Calculated properties

When Sn2SSe (R-3m) is calculated with PBEsol, the unit-cell parameter a is 4.130 Å, the lattice parameter c is 20.20 Å, the calculated density is 5.817 g cm⁻³, the ⟨d_NN⟩ is 2.899 Å and the shortest nearest-neighbor distance is 2.878 Å.
We ran PBEsol on Sn substituting for Ga (Sn_{Ga}) (site 1 of 2) in Ga2InBAs4 (Pm) (substituted fraction x = 1/8) and found that its unit-cell parameter a is 6.516 Å, its b is 3.908 Å, its lattice parameter c is 6.899 Å, its average bond length at the dopant site (4 nearest neighbors) is 2.677 Å and its relative change in volume per atom is 1.762 %.
When PtInAl (I-4m2) ((001) biaxial strain, ε_∥ = +3.6%) is calculated with PBEsol, the unit-cell parameter a is 4.510 Å and the lattice parameter c is 5.909 Å.
We ran PBE on VWN2 (Imm2) and found that its unit-cell parameter a is 2.829 Å, its b is 5.523 Å, its lattice parameter c is 4.880 Å, its calculated density is 11.45 g cm⁻³, its ⟨d_NN⟩ is 2.126 Å and its shortest nearest-neighbor distance is 2.124 Å.
When F substituting for O (F_{O}) (next to 4 Mg and 2 Zn) in Mg4ZnO5 (C2/m) (substituted fraction x = 1/15) is calculated with PBE, the unit-cell parameter a is 10.14 Å, the b is 3.042 Å, the lattice parameter c is 7.495 Å, the average bond length at the dopant site (6 nearest neighbors) is 2.272 Å and the relative change in volume per atom is 2.975 %.
When CrAsBr (R3m) is calculated with PBEsol, the unit-cell parameter a is 7.086 Å and the lattice parameter c is 17.04 Å.
We ran PBEsol on Pd2GeSi (Pmn21) and found that its unit-cell parameter a is 3.429 Å, its b is 5.736 Å, its lattice parameter c is 6.177 Å, its calculated density is 8.570 g cm⁻³, its ⟨d_NN⟩ is 2.467 Å and its shortest nearest-neighbor distance is 2.427 Å.
When Nb substituting for Ti (6-fold site) in HfTiO4 (Cm) (16.7% Nb) is calculated with PBEsol, the unit-cell parameter a is 12.72 Å, the b is 3.891 Å, the lattice parameter c is 6.739 Å, the average bond length at the dopant site (6 nearest neighbors) is 2.021 Å and the relative change in volume per atom is 1.176 %.
We ran PBEsol on S substituting for N (next to 3 Ru and 3 Ti) in RuZrTiN3 (P3m1) (16.7% S) and found that its unit-cell parameter a is 3.190 Å, its lattice parameter c is 7.697 Å, its average bond length at the dopant site (6 nearest neighbors) is 2.690 Å and its relative change in volume per atom is 11.41 %.
We ran r2SCAN on Sb substituting for Ge (Sb_{Ge}) in wurtzite SiGe (substituted fraction x = 1/18) and found that its unit-cell parameter a is 3.931 Å, its lattice parameter c is 6.454 Å, its average bond length at the dopant site (4 nearest neighbors) is 2.582 Å and its relative change in volume per atom is 1.496 %.
We ran LDA on Zn substituting for Ni (Zn_{Ni}) (site 2 of 2) in CoNi3Si8 (C2/m) (substituted fraction x = 1/9) and found that its unit-cell parameter a is 6.585 Å, its b is 3.791 Å, its lattice parameter c is 12.60 Å, its average bond length at the dopant site (8 nearest neighbors) is 2.432 Å and its relative change in volume per atom is 2.378 %.
We ran PBEsol on N substituting for O (N_{O}) in CuO (P42/mmc) (substituted fraction x = 1/16) and found that its unit-cell parameter a is 2.895 Å, its lattice parameter c is 5.093 Å, its average bond length at the dopant site (4 nearest neighbors) is 1.889 Å and its relative change in volume per atom is -0.361 %.